First-principles data

La3Au3Bi4 (space group I-43d)
functional: HSE06
calculated Eg (direct): 0.77 eV
bandgap calculated with spin–orbit coupling (SOC): 0.46 eV

SrRuO₄ (strontium ruthenium oxide) (space group I4₁/a)
functional: HSE06
calculated Eg (direct): 2.34 eV
bandgap calculated with spin–orbit coupling (SOC): 2.20 eV